Computed values

DFT-r2SCAN run on chalcopyrite As2GeZn (101) surface in I-42d, outermost layer a half layer of As, subsurface Zn, As and Ge, from the bulk band edges finished: electron affinity χ = 4.07 eV [measured: As2GeZn (chalcopyrite, I-42d): electron affinity = 4.2 eV]
DFT-HSE06 run on Nb2Se4Si (001) surface in P21/c, outermost layer 2 Se, subsurface Nb2Si, from the bulk band edges finished: electron affinity χ = 4.40 eV
DFT-HSE06 run on CrCu2S4 (001) surface in P-42m, outermost layer 2 S, subsurface Cu2Cr, from the bulk band edges finished: electron affinity χ = 4.85 eV
DFT-HSE06 run on ordered inverse spinel Mg2O4Ti (100) surface, outermost layer a half layer of O, subsurface Mg3TiO4, 2 O and 2 Ti, from the bulk band edges finished: electron affinity χ = 2.78 eV
DFT-r2SCAN run on stillwellite-type BCaO5P (01-12) surface, outermost layer BO2, subsurface O, from the bulk band edges finished: electron affinity χ = 2.14 eV
DFT-HSE06 run on SnMoF5 in C2/c, (010) surface, ending in Sn over 2 F, F, 2 F and 2 Mo, from the bulk band edges finished: electron affinity χ = 1.23 eV
DFT-HSE06 run on Li2Se3Sn (11-1) surface in Cc, outermost layer a half layer of Se, subsurface Sn, from the bulk band edges finished: electron affinity χ = 4.95 eV
DFT-r2SCAN run on Ag2Al2S3Te (001) surface in C2, outermost layer Ag, subsurface Te, from the bulk band edges finished: electron affinity χ = 3.74 eV